First-principles data

crystal, space group, theory, result, measured
Nb₂Rh₆B, P4/mmm, r2SCAN, atomic volume 13.8 Å³/atom, -
CsEu₂Br₄Cl, I4/mcm, r²SCAN+rVV10, atomic volume 32.0 Å³/atom, -
LaLuS₃, Cmcm, DD-RSH-CAM with spin-orbit coupling, theoretical VBM–CBM gap 1.82 eV, -
ZnBe4O5, I-4m2, r2SCAN, E_f -2.64 eV per atom, -
chalcopyrite CuAlSe2, I-42d, PBE, E_f -0.63 eV per atom, -
LaTiSbO₆, P312, PBE, atomic volume 13.9 Å³/atom, -
tulameenite (FePt₂Cu), -, r2SCAN, average energy of the filled Cu d states -2.84 eV, -
Mn₂FeO₄, Fd3̄m, r2SCAN, max. atomic moment 3.65 Bohr magnetons; spontaneous magnetization 0.62 T; unsigned degree of spin polarisation at EF 100 %; E(lowest non-FM order) − E(FM) -302 meV per magnetic atom, Mn2FeO4 (spinel): saturation moment per atom 0.221 μB
AlVO₃, R3̄, HSE06, theoretical VBM–CBM gap 2.41 eV, -
Gd₂CuZn, Fm3̄m, PBE, max. atomic moment 7.04 Bohr magnetons; spontaneous magnetization 0.00 T; unsigned degree of spin polarisation at EF 0.0 %; E(lowest non-FM order) − E(FM) -9 meV per magnetic atom, -
LaRh₆Ge₄, P6̄m2, r2SCAN, E_f -0.79 eV per atom, -
Zr₂CuSb₃, P4̄m2, r2SCAN, theoretical VBM–CBM gap 0.00 eV, -
RbCu₂VO₅, P4mm, r2SCAN, ρ_calc 4.18 g/cm³; decomposition energy (negative if stable) 125 meV per atom; E_coh 4.67 eV per atom, -
K₂Li₃CuS₃, Imm2, r2SCAN, E_f -1.22 eV per atom, -
Na2MgRhH6, Fm-3m, r2SCAN, E_f -0.32 eV per atom, -
IrP₃H₆, R32, r2SCAN, E_f -0.24 eV per atom, -
AgMnCl₃, Pm3̄m, r²SCAN+U+rVV10, theoretical VBM–CBM gap 1.57 eV, -
LiYZrO₄, Pbcm, HSE06, "theoretical smallest direct band-gap energy Eg,dir 5.12 eV", -
Mg₃SnI₄, P2₁/m, HSE06, theoretical VBM–CBM gap 0.69 eV, -
RaInGeH, P3m1, r2SCAN, atomic volume 25.5 Å³/atom, -
AgSbI2F6, P2/m, r2SCAN, net magnetization 0.00 Bohr magnetons per atom, -
Ra₃TiS₅, I4/mcm, r²SCAN+rVV10, decomposition energy for release of solid S 2.24 eV per S atom; relative mass loss Δm/m0 for the first S removal step 3.6 %, -
NiHf₂Te₂, I4/mmm, r²SCAN+rVV10, max. atomic moment 0.56 Bohr magnetons; spontaneous magnetization 0.00 T; unsigned degree of spin polarisation at EF 0.0 %; E(lowest non-FM order) − E(FM) -5 meV per magnetic atom, -
RbGeH3, Pnma, "G0W0@r²SCAN, before the exciton", theoretical G₀W₀ quasiparticle gap (excitonic effects neglected) 4.62 eV, -